DFT results

With SCAN+rVV10, we obtain for Mo₆As₅P in P6̄2m an electronic density of states near the Fermi level (within about 0.4 eV) of 0.404 states/eV per atom and a formation energy referenced to the P6̄m2 phases of MoP and MoAs of 5.791 meV atom⁻¹.
With WC, we obtain for CuSrBaO₂Se in I4/mmm (+1% equibiaxial strain in (001)) an electronic density of states near the Fermi level (within about 0.4 eV) of 0.377 states/eV per atom.
With DFT (LDA), we obtain for AlCr₂B₂ MAB phase an electronic density of states near the Fermi level (within about 0.4 eV) of 0.562 states/eV per atom.
With DFT-HSE06, we obtain for Ga₆N₂P₃As in P3m1 (+3% equibiaxial strain in (0001)) an electronic density of states near the Fermi level (within about 0.4 eV) of 0.032 states/eV per atom, an E(ε) − E(0) of 19.66 meV atom⁻¹ and an average in-plane stress (σ_xx + σ_yy)/2 (tensile > 0) of 5.690 GPa.
With DFT (LDA), we obtain for YCu4Zn2 in I4/mmm an electronic density of states near the Fermi level (within about 0.4 eV) of 0.404 states/eV per atom.
Calculations on In4NSb2As in Cm with optB88-vdW yield an electronic density of states near the Fermi level (within about 0.4 eV) of 0.164 states/eV per atom.
Calculations on In6NbSbTe4 in C2/m with DFT-PBEsol yield an electronic density of states near the Fermi level (within about 0.4 eV) of 0.504 states/eV per atom, a VRH shear modulus G of 14.46 GPa, a Young's modulus (Voigt–Reuss–Hill average) of 39.03 GPa, a Voigt-Reuss-Hill Poisson ratio ν_VRH of 0.349, a longitudinal wave speed c_L in a polycrystal of 2.963 km s⁻¹ and a polycrystalline transverse sound velocity of 1.427 km s⁻¹.
With DFT (LDA), we obtain for Sn₂TlMn₃Ti₆ in Cmmm an electronic density of states near the Fermi level (within about 0.4 eV) of 0.796 states/eV per atom.
With DFT-r2SCAN, we obtain for SnSc₃O in Pm3̄m an electronic density of states near the Fermi level (within about 0.4 eV) of 0.940 states/eV per atom.
With r2SCAN+rVV10+SOC, we obtain for Ga₃N₂As in P3m1 (+2% equibiaxial strain in (101̄0)) an electronic density of states near the Fermi level (within about 0.4 eV) of 0.097 states/eV per atom and an average in-plane stress (σ_xx + σ_yy)/2 (tensile > 0) of 4.638 GPa.
With AM05+U, we obtain for Ti₂SO₂ in C2 (remark: doubtful: the cells may be in different spin or electronic states, so their differences needn't come from the stated change) an electronic density of states near the Fermi level (within about 0.4 eV) of 0.440 states/eV per atom.
Calculations on SnGaZn₂Au₄La₂ in C222 with DFT-r2SCAN yield an electronic density of states near the Fermi level (within about 0.4 eV) of 0.523 states/eV per atom, a highest Γ-point phonon frequency of the simulation cell of 186.3 cm-1 and a formation energy referenced to the I4̄m2 phases of LaAu₂ZnGa and LaAu₂ZnSn of -2.018 meV atom⁻¹.